Calculated properties

niobium disilicide in P6₂22, Cl_Si center | RPBE (remark: not checked against measurements) | formation energy above that of the most favorable Cl site, at the Nb-rich extreme where the formation energy of a native defect falls to zero: 0.00 eV | formation energy above that of the most favorable Cl site, at the Si-rich extreme where the formation energy of a native defect falls to zero: 1.26 eV | relative formation energy of Cl (most stable site = 0) at chemical potentials midway between the two limits: 0.00 eV
polar orthorhombic (Pca21) ZrO2 with Al on 3.12% of the cation sites, Gd on 3.12% of the cation sites and compensating vacancies on 1.56% of the O sites, stress-free, one quasi-random Zr30AlGdO63 cell, uniform polarization reversal through the tetragonal structure | r2SCAN+rVV10 (remark: this method missed its lab check; real films switch at far lower fields) | forward-switching intrinsic E_c, from the steepest gradient of the energy–polarization path: 7.6 MV/cm | intrinsic coercive field from the maximum slope of the switching path, backward: 7.1 MV/cm
Mo(110)-(2×1)-O (θ = 1/2, 3-fold hollow sites), surface Mo atom (bonded to O and 10 Mo, and to N of the adsorbate; 0.9 Å below the adsorbate-free surface's top heavy atom) beside reacted Ta(NMe2)5 (split into C8H24N4Ta (on Mo and O) and C2H6N (on Mo)), areal coverage of 0.89 per square nanometer | RPBE ΔSCF on r2SCAN+rVV10 geometries (remark: its lab check passed, but had no case like this; other products may be lower) | Mo 3d5/2 core-electron binding energy (CEBE) from E_F on a scale anchored to one measured line: 228.10 eV | ΔBE(Mo 3d5/2) vs. the substrate peak: 0.21 eV
the fcc Cu(111) / 7.5 Cl atoms per nm² / fcc Cu(111) junction, listed from the bottom up, close-packed rows parallel, the two leads aligned | DFT-r2SCAN (remark: this method missed its lab check; an idealized interface) | W_sep,min: 0.26 J m-2
diamond-cubic germanium in Fd-3m, Cr_Ge center, total magnetic moment 3 μB for q = -1 and 4 μB for q = -2 | DD-r2SCAN (remark: one charge would lose its carrier to a band; this level is far from its measurements; such values missed their lab check) | photon energy of vertical emission on hole capture at charge -2, if radiative: 0.69 eV
a-TiO₂ with a surface OH coverage of 4.1 per nm², reaction O-H* + Ru(EtCp)2 → O-Ru(EtCp)* + EtCpH (Ru(EtCp)2 = bis(ethylcyclopentadienyl)ruthenium) at a full inhibitor layer of trimethoxy(propyl)silane (bound by Si(nPr)(OMe)3 + H* → SiC5H13O2* + CH4O; 2.0 per nm²), less one molecule per cell,, at a gas pressure of 10 Pa, in a 1.46 nm² simulation cell | transition-state theory on r2SCAN+rVV10 (remark: not checked against measurements; one patch of a glass that a learned potential made; the product can fall back, so it assumes a further step that takes 1 s; with estimated vibrations) | log10 of the site-normalized net reaction rate in s⁻¹ at 150 °C, with competing channels neglected: -15.0 | log10 of the site-normalized net reaction rate in s⁻¹ at 250 °C, with competing channels neglected: -12.6 | log10 of the site-normalized net reaction rate in s⁻¹ at 350 °C, with competing channels neglected: -10.0
the gas-phase insertion IrCl(CO)3 + SiCl2 → Ir(SiCl3)(CO)3 | r2SCAN-D4//ωB97X-D3(BJ) (remark: the same calculation in ωB97M-V missed its lab check on transition metals' reaction enthalpies) | 298 K reaction enthalpy: -224.3 kJ/mol
SiO₂ (amorphous, Si-CH₃ coverage 4.1 nm⁻²), etch step (*O)2Si(CH3)2 + HF(g) + HF(g) → (*O)2SiF(CH3) + CH4(g) + HF(g) (HF replacing CH3, with a second HF as the proton's relay), fourfold-coordinated Si, initially 1.64/1.65 Å from its O neighbors and 1.84/1.85 Å from its C neighbors, 1.85 Å bond dissociates, 1.45 nm² simulation cell | HSE06-D3(BJ)//r2SCAN+rVV10 (remark: not checked against measurements; a better way to the gas may need less; may include the release of crowding strain; one patch of a glass that a learned potential made; one site of one small amorphous model) | ΔE for desorbing both volatile reaction products: 0.52 eV
Hf₀.₅Zr₀.₅O₂, polar orthorhombic Pca21 structure, O sublattice 1.56% vacant with no charge compensation, zero stress, one Hf₁₆Zr₁₆O₆₃ SQS supercell, coherent switching, oxygen moving across the cation planes, Pbcm pathway | r2SCAN+rVV10 (remark: this method missed its lab check; real films switch at far lower fields) | forward-switching intrinsic E_c, from the steepest gradient of the energy–polarization path: 14.8 MV/cm | intrinsic coercive field from the maximum slope of the switching path, backward: 14.8 MV/cm
gas-phase dissociative electron attachment e⁻ + SiMe3(vinyl) → SiMe2(vinyl) + CH3⁻ | PBE0-D3(BJ)//ωB97X-D3(BJ) (remark: not checked against measurements) | thermochemical threshold at 0 K: 3.76 eV
CaSi in Cmcm, off-center O on Si's site | DFT-PBEsol (remark: not checked against measurements; a host atom left its site as it relaxed) | formation energy above that of the most favorable O site, at the Ca-rich extreme where the formation energy of a native defect falls to zero: 0.00 eV | formation energy above that of the most favorable O site, at the Si-rich extreme where the formation energy of a native defect falls to zero: 2.28 eV | relative formation energy of O (most stable site = 0) at chemical potentials midway between the two limits: 1.01 eV
bare NiSi(010), in the setting Pnma, whose b is the shortest axis, surface Si atom (bonded to 4 Ni and Si, and to O of the adsorbate; 0.2 Å above the adsorbate-free surface's top heavy atom) beside intact adsorbed N2O, coverage 0.89 per nm² | r2SCAN ΔSCF on r2SCAN+rVV10 geometries (remark: its lab check passed, but had no case like this; the thin slab distorts; the surface is metastable, as it has a lower form; at best metastable, as a reacted form is lower; a bond of the surface opens) | Si 2p3/2 core-electron binding energy (CEBE) from E_F on a scale anchored to one measured line: 99.78 eV | ΔBE(Si 2p3/2) vs. the substrate peak: 0.21 eV | Si 2p3/2 core-level shift excluding final-state screening, relative to the same line of the substrate: 0.11 eV | ΔBE_final(Si 2p3/2) vs. substrate peak: 0.10 eV
tetragonal (P42/nmc) Hf0.5Zr0.5O2 with Lu on 6.25% of the cation sites and compensating vacancies on 1.56% of the O sites, clamped to the polar phase's (111) plane at -2% biaxial strain, in its own lowest orientation, one quasi-random Hf15Zr15Lu2O63 cell | r2SCAN+rVV10 (remark: not checked against measurements; the tetragonal cell is distorted, and is tetragonal only on average) | shortest lattice parameter of the pseudocubic cell: 5.075 angstrom | intermediate pseudo-cubic cell parameter: 5.076 angstrom | max(a_pc, b_pc, c_pc): 5.187 angstrom
hafnium nitride in Fm-3m, glide on (110) with slip vector 1/2[1-10] | RPBE on r2SCAN geometries (remark: not checked against measurements) | unstable stacking energy, atoms relaxed only perpendicular to the fault plane: 1153 mJ/m²
AlN in P63mc, wurtzite structure, in uniaxial strain normal to (11-20), lateral lattice held | DFT-r2SCAN | E_strain at tensile strain ε = 1.2%: 1.8 meV per atom | E_strain at tensile strain ε = 3%: 11.3 meV per atom | E_strain at tensile strain ε = 6%: 43.5 meV per atom | E_strain at tensile strain ε = 9%: 93.5 meV per atom | E_strain at tensile strain ε = 12%: 158.4 meV per atom | E_strain at tensile strain ε = 15%: 235.4 meV per atom
hexagonal La2O3 in P-3m1, Al on La's site next to a vacancy of La, in its lowest form at each charge | DFT-r2SCAN (remark: not checked against measurements) | relaxation volume ΔV_rel of the -3 charge state, Fermi energy at the valence band edge: -3.3 Å3 | trace of the relaxation volume tensor for q = -3, E_F at the CBM: -4.1 Å3 | strain derivative of the defect formation energy, dE_f/dε, for biaxial tension in the (001) plane, q = -3, E_F at the VBM: 82 meV/% | rate of change of the formation energy with uniaxial-stress tensile strain along [100], q = -3, Fermi energy at the valence band edge, lowest value over orientations: -3 meV/% | maximum strain derivative of the defect formation energy over orientations, uniaxial tension along [100], charge state -3, Fermi level at the VBM: 25 meV/%